Task: estimate the HSE06 ΔSCF on r2SCAN geometries result for the Sb–F complex (Sb_Ge–F_i) in diamond-cubic Ge (at the measured lattice, charge 0, atom: Sb with 1 F at 2.31 Å and 4 Ge at 2.62 to 2.63 Å, part of the defect) (remark: such values missed their lab check, which had only other elements; one k-point can split like atoms by about 0.3 eV).
Answer: Sb 3d core-level binding energy shift relative to substitutional Sb on the Ge site in charge state +1 -0.29 eV